Computed values

SrMg2Sb2 in P-3m1 was studied in r2SCAN meta-GGA, where its D_calc equals 4.15 g/cm3, its energy relative to competing phases equals -119 meV atom⁻¹ and its cohesive energy per atom equals 3.00 eV per atom. Measurements on it find a density of 4.2 g/cm³ (Al2CaSi2 type, X-ray density).

Within r2SCAN meta-GGA, Ra₃In₂O₅F₂ in I4/mmm is found to have a shear elastic modulus of 36 GPa and an elastic modulus of 95 GPa.

Na6Be8O11 in P-1 was studied in r2SCAN meta-GGA, where its magnetization M equals 0.00 Bohr magnetons per atom.

the (010) Cu₂SiTe₃ surface in Cc was studied in r²SCAN+rVV10, where its surface formation energy equals 0.53 J m-2.

PbMg₂F₆ in P3̄1m was studied in AFQMC on cohesion (against r²SCAN), where its ΔE_coh (AFQMC − DFT) equals 0.00 eV per atom.

ScInTe₃ in Cmc2₁ was studied in HSE06 hybrid DFT, where its calculated Eg (direct) equals 1.27 eV and its calculated SOC-corrected band gap equals 0.86 eV.

Ca₃Ag₂Zn₂P₄ in P3̄m1 was studied in r2SCAN meta-GGA, where its D_calc equals 4.40 g/cm3, its energy relative to competing phases equals 42 meV atom⁻¹ and its cohesive energy per atom equals 3.41 eV per atom.

Within r2SCAN meta-GGA, MgCdZn₂Te₄ in I4̄ is found to have a magnetization M of 0.00 Bohr magnetons per atom.

K₂HgSnS₄ in I4̄2m was studied in AFQMC on cohesion (with the RPA's size correction), where its atomisation energy per atom calculated with AFQMC equals 3.114 eV per atom and its fraction of the cohesive energy due to electron correlation equals 43 %.

Within HSE06 hybrid DFT, Cs₃Sb₂Br₉ in P3̄m1 is found to have a calculated Eg (direct) of 2.38 eV. As measured, it has a band gap of 2.36 eV (trigonal).

Within r²SCAN+rVV10, GaAl4Sb5 in Imm2 is found to have a shear elastic modulus of 33 GPa and an elastic modulus of 82 GPa.

Within r2SCAN meta-GGA, the (022̄1) V₈Co surface in R3̄ is found to have a surface formation energy of 2.80 J m-2.